Calculated properties

At the r2SCAN+rVV10 level, the reaction Ta-O + NH3 → Ta-NH2 + H-O of one molecule with one Ta-O bond in Ta₂O₅ (amorphous) (mean from a sample of 3 typical bonds) (remark: barely checked against measurements; a learned potential made the glass; probably about 0.2 eV too low, to judge by coupled cluster on molecules; the search is unsure in glasses with a metal; at some sites the attacked bond doesn't fully break; at some sites a higher saddle may lie on the way) shows a transition-state energy (relative to the free gas and the empty glass) of 1.67 eV.

At the PBE0-D3(BJ) on r2SCAN+rVV10 geometries level, the reaction P-O + H2O → P-OH + H-O of one molecule with one P-O bond in BPSG with an atomic ratio B:P:Si = 3:2:14 (modeled as Si₂₈B₆P₄O₇₅) (P–O scission at a site chosen as representative, 1.56 Å bond, target P bound to 4 O, leaving-group O shared by 1 P and 1 Si with a bridging angle of 147°) (remark: barely checked against measurements; the glass is a bond-switching model; other bonds change too; probably about 0.2 eV too low, to judge by coupled cluster on molecules; the highest of 2 saddles; the H passes by way of another atom; a higher saddle may lie on the way) shows a transition-state energy (relative to the free gas and the empty glass) of 1.24 eV.

At the optB88-vdW//r2SCAN+rVV10 level, the reaction Ru(tmm)(CO)3 → Ru(tmm)(CO)2* + CO* (Ru(tmm)(CO)3 = tricarbonyl(trimethylenemethane)ruthenium) at a full inhibitor layer of isopropanol (bound by iPrOH → C3H7O* + ½ H2; 3.8 per nm²) on pristine Ru(0001) (in-plane cell area 1.57 nm²) (remark: not checked against measurements; from a constrained structure, not a true saddle; the inhibitors move aside, over an unknown barrier; the top may be a constrained point on the way into the layer) shows a transition-state energy (relative to the separated reactants) of 0.87 eV and a shift of the transition-state energy by the inhibitor (inhibited less uninhibited surface, each at its best site) of 4.02 eV.

According to HSE06-D3(BJ)//r2SCAN+rVV10, the reaction O-H* + MoO2Cl2 → O-MoO2Cl* + HCl at a full inhibitor layer of methanesulfonic acid (bound by MeSO3H + OH* → CH3SO3* + H2O; 3.4 per nm²), less one molecule per cell, on amorphous SiO₂ surface with an OH density of 4.1 nm⁻² (in-plane cell area 1.45 nm²) (remark: not checked against measurements; one patch of a glass that a learned potential made; the slab has a lower form) has a transition-state energy (relative to the separated reactants) of 0.25 eV, an activation barrier (from the adsorbed state) of 1.09 eV, a reaction energy (from the separated reactants to the adsorbed products) of 0.23 eV and a reaction energy (from the separated reactants to the separated products) of -0.15 eV.

At the r2SCAN on r2SCAN+rVV10 geometries level, the reaction Si-CH3 + H2O → Si-OH + CH4 of one molecule with one Si-CH3 bond in amorphous Si₃₆N₂₂C₂₈H₅₄ (SiCN:H, [H] = 39 at.%) (representative scissile bond of 1.86 Å, attacked Si center bearing 2 N and 2 C, departing C bearing 3 H and 1 Si, angled 110°, 110° and 113° from that bond) (remark: barely checked against measurements; the glass is a bond-switching model; probably about 0.2 eV too low, to judge by coupled cluster on molecules) shows a transition-state energy (relative to the free gas and the empty glass) of 1.92 eV and an activation barrier (from the molecule's lowest state beside the bond) of 2.26 eV.

According to RPBE//r2SCAN+rVV10, the reaction acetone → C3H5O* + H* (by C-H scission) on pristine W(110) (in-plane cell area 1.13 nm²) (remark: r2SCAN+rVV10 missed its lab check on barriers) has a transition-state energy (relative to the separated reactants) of -0.15 eV.

According to ωB97M-V//r2SCAN+rVV10, the reaction O-H* + MoO2Cl2 → O-MoO2Cl* + HCl at a full inhibitor layer of hexanethiol (bound by HexSH + OH* → C6H13S* + H2O; 4.5 per nm²) on amorphous Al₂O₃ surface with an OH density of 7.2 nm⁻² (in-plane cell area 1.11 nm²) (remark: not checked against measurements; one patch of a glass that a learned potential made; the slab has a lower form) has a transition-state energy (relative to the separated reactants) of 1.06 eV, an activation barrier (from the adsorbed state) of 1.60 eV, a reaction energy (from the separated reactants to the adsorbed products) of 0.54 eV and a reaction energy (from the separated reactants to the separated products) of 0.35 eV.

At the HSE06-D3(BJ)//r2SCAN+rVV10 level, the reaction Ru(tmm)(CO)3 → Ru(tmm)(CO)2* + CO (Ru(tmm)(CO)3 = tricarbonyl(trimethylenemethane)ruthenium) at a full inhibitor layer of aniline (bound by aniline + OH* → C6H6N* + H2O; 4.2 per nm²), less one molecule per cell, on amorphous HfO2 with 6.7 OH per nm² (1.19 nm² cell) (remark: not checked against measurements; from a constrained structure, not a true saddle; one patch of a glass that a learned potential made) shows a transition-state energy (relative to the separated reactants) of 1.96 eV, an activation barrier (from the adsorbed state) of 2.49 eV and a shift of the transition-state energy by the inhibitor (inhibited less uninhibited surface, each at its best site) of 1.24 eV.

According to rev-vdW-DF2//r2SCAN+rVV10, the reaction Ru(tmm)(CO)3 → Ru(tmm)(CO)2* + CO* (Ru(tmm)(CO)3 = tricarbonyl(trimethylenemethane)ruthenium) at a full inhibitor layer of butanethiol (bound by BuSH → C4H9S* + ½ H2; 5.6 per nm²), less one molecule per cell, on clean (100) surface of TiN (in-plane cell area 1.78 nm²) (remark: not checked against measurements; a structure isn't fully relaxed; from a constrained structure, not a true saddle; the inhibitors move aside, over an unknown barrier; the reference layer relaxed to a lower form; the true top may be higher) has a transition-state energy (relative to the separated reactants) of 2.49 eV, an activation barrier (from the adsorbed state) of 2.87 eV and a shift of the transition-state energy by the inhibitor (inhibited less uninhibited surface, each at its best site) of 2.79 eV.

According to rev-vdW-DF2//r2SCAN+rVV10, the reaction O-H* + HfCl4 → O-HfCl3* + HCl at a full inhibitor layer of butanethiol (bound by BuSH + OH* → C4H9S* + H2O; 3.0 per nm²) on hydroxylated monoclinic ZrO2(-111), with 4.5 bridging OH per nm² (1.33 nm² cell) (remark: not checked against measurements; from a constrained structure, not a true saddle; the products lie above the transition state) has a transition-state energy (relative to the separated reactants) of -1.04 eV and a shift of the transition-state energy by the inhibitor (inhibited less uninhibited surface, each at its best site) of 0.91 eV.

At the rev-vdW-DF2//r2SCAN+rVV10 level, the reaction Hf(NMe2)4 → C8H23HfN4* + H* (by C-H scission; Hf(NMe2)4 = tetrakis(dimethylamido)hafnium) at a full inhibitor layer of aniline (bound by aniline → C6H6N* + ½ H2; 2.0 per nm²) on bare Co(0001) (1.47 nm² cell) (remark: not checked against measurements; an unconfirmed saddle; the inhibitors move aside, over an unknown barrier) shows a transition-state energy (relative to the separated reactants) of -0.27 eV and an activation barrier (from the adsorbed state) of 0.70 eV.

At the r2SCAN+rVV10 level, the reaction Mg-O + HF → Mg-F + H-O of one molecule with one Mg-O bond in amorphous MgSiO3 (at one 2.02 Å bond picked for a low product, with the attacked Mg bonded to 5 O, and the leaving O to 1 Si and 2 Mg at angles of 91° and 137° to the bond) (remark: barely checked against measurements; a learned potential made the glass; other bonds change too; probably about 0.2 eV too low, to judge by coupled cluster on molecules; the search is unsure in glasses with a metal; a higher saddle may lie on the way; counted from a lower form of the glass) shows a transition-state energy (relative to the free gas and the empty glass) of -0.14 eV.

According to r2SCAN+rVV10, the reaction Mo(cht)(CO)3 → Mo(cht)(CO)2* + CO* (Mo(cht)(CO)3 = tricarbonyl(cycloheptatriene)molybdenum) at a full inhibitor layer of (dimethylamino)trimethylsilane (bound by SiMe3(NMe2) → SiC5H14N* + ½ H2; 2.0 per nm²), less one molecule per cell, on pristine Mo(110) (in-plane cell area 1.54 nm²) (remark: not checked against measurements; from a constrained structure, not a true saddle) has a transition-state energy (relative to the separated reactants) of -5.80 eV, an activation barrier (from the adsorbed state) of 0.01 eV and a shift of the transition-state energy by the inhibitor (inhibited less uninhibited surface, each at its best site) of -0.20 eV.

According to ωB97M-V//r2SCAN+rVV10, the reaction N-H* + MoO2Cl2 → N-MoO2Cl* + HCl at a full inhibitor layer of 1,2,4-triazole (bound by triazole + NH2* → C2H2N3* + NH3; 3.4 per nm²) on amorphous Si₃N₄ film surface with NH₂ and NH site densities of 4.3 and 4.3 nm⁻², respectively (in-plane cell area 1.16 nm²) (remark: not checked against measurements; its edge-sharing tetrahedra may be unusually reactive; one patch of a glass that a learned potential made; the slab has a lower form) has a transition-state energy (relative to the separated reactants) of 0.50 eV and an activation barrier (from the adsorbed state) of 1.81 eV.

According to optB88-vdW//r2SCAN+rVV10, the reaction Cu(hfac)2 → Cu(hfac)* + hfac* (Cu(hfac)2 = bis(hexafluoroacetylacetonato)copper) on pristine Cu(111) (in-plane cell area 1.48 nm²) (remark: r2SCAN+rVV10 missed its lab check on barriers) has a transition-state energy (relative to the separated reactants) of -1.75 eV and a largest barrier from a minimum on the path itself of 0.16 eV.

According to r2SCAN+rVV10, the reaction Si-Si + H2O → Si-OH + H-Si of one molecule with one Si-Si bond in silicon-rich amorphous SiN:H containing 13 at.% hydrogen (modeled as Si₅₂N₅₆H₁₆) (selected typical bond: 2.34 Å, target Si coordination: 3 N and 1 Si, leaving Si coordination: 2 N and 2 Si, angles to the bond at the leaving atom: 98°, 118°, 121°) (remark: barely checked against measurements; the glass is a bond-switching model; probably about 0.2 eV too low, to judge by coupled cluster on molecules; leaves out any barrier to the bond's final parting) has a transition-state energy (relative to the free gas and the empty glass) of 1.64 eV and an activation barrier (from the molecule's lowest state beside the bond) of 0.98 eV.